Calculated properties

| compound | case | functional | remark | result |
|---|---|---|---|---|
| first-order saddle point along the gas-phase oxidative-addition pathway from Ru(CH2CHCHCH2)(CO)2 + H2O to RuH(CH2CHCHCH2)(OH)(CO)2 | singlet path | ωB97X-D3(BJ) | - | length of the breaking O–H bond 1.55 Å; Mayer bond order for the O-H bond being cleaved 0.24; length of the developing ruthenium–oxygen bond 2.13 Å; Ru–O Mayer bond order (forming bond) 0.62; length of the developing ruthenium–hydrogen bond 1.59 Å; Ru–H Mayer bond order (forming bond) 0.62 |
| gas-phase adduct of Pt(CH3)2(CO) with CH3OH preceding oxidative addition to form PtH(CH3O)(CH3)2(CO) | singlet | ωB97X-D3(BJ) | - | length of the O–H bond that is cleaved in the reaction 0.97 Å; O-H Mayer bond order (bond broken by the reaction) 0.95; platinum–oxygen distance for the bond that the reaction forms 2.25 Å; Mayer bond order for the platinum–oxygen bond established in the course of the reaction 0.21; platinum–hydrogen distance for the bond that the reaction forms 2.63 Å; Mayer bond order for the platinum–hydrogen bond established in the course of the reaction 0.00 |
| the gas-phase abstraction Rh(EtCp)(cod) + OH → Rh(cyclo[C(CH2CH2)CHCHCHCH])(cod) + H2O | cod: 1,5-cyclooctadiene | ωB97X-D3(BJ) | - | distance between the newly bonded O and H atoms in the second product 0.96 Å; Mayer bond order between the newly bonded O and H atoms in the second product 1.00; Hirshfeld (stockholder) charge on the second product's O atom -0.33 e |
| the gas-phase oxidative addition Ir(EtCp)(CO) + H2O → IrH(EtCp)(OH)(CO) | - | ωB97X-D3(BJ) | - | separation in the product of the oxygen and hydrogen atoms whose bond was cleaved 2.47 Å; MBO(O···H) for the cleaved bond in the product 0.00; Ir-O distance in the product (new bond) 2.03 Å; MBO(Ir–O) for the new bond in the product 0.75; Ir-H distance in the product (new bond) 1.58 Å; MBO(Ir–H) for the new bond in the product 0.88 |
| gas-phase oxidative addition of H2O to MoI4 to form MoH(OH)I4 | - | ωB97X-D3(BJ) | - | separation in the product of the oxygen and hydrogen atoms whose bond was cleaved 3.21 Å; MBO(O···H) for the cleaved bond in the product 0.00; Mo-O distance in the product (new bond) 1.85 Å; MBO(Mo–O) for the new bond in the product 1.15; Mo-H distance in the product (new bond) 1.63 Å; MBO(Mo–H) for the new bond in the product 0.79 |
| oxidative addition of H2O to Ir(hfac)(CO)2 in the gas phase, giving IrH(hfac)(OH)(CO)2 | hfac: hexafluoroacetylacetonate | ωB97X-D3(BJ) | - | separation in the product of the oxygen and hydrogen atoms whose bond was cleaved 2.58 Å; MBO(O···H) for the cleaved bond in the product 0.00; Ir-O distance in the product (new bond) 1.98 Å; MBO(Ir–O) for the new bond in the product 0.80; Ir-H distance in the product (new bond) 1.57 Å; MBO(Ir–H) for the new bond in the product 0.89 |
| the gas-phase oxidative addition Rh(CH2CHCH2)(CO)2 + CH3OH → RhH(CH2CHCH2)(CH3O)(CO)2 | - | ωB97X-D3(BJ) | the path may end in a higher isomer of the product | separation in the product of the oxygen and hydrogen atoms whose bond was cleaved 3.66 Å; MBO(O···H) for the cleaved bond in the product 0.06; Rh-O distance in the product (new bond) 2.09 Å; MBO(Rh–O) for the new bond in the product 0.66; Rh-H distance in the product (new bond) 1.57 Å; MBO(Rh–H) for the new bond in the product 0.82 |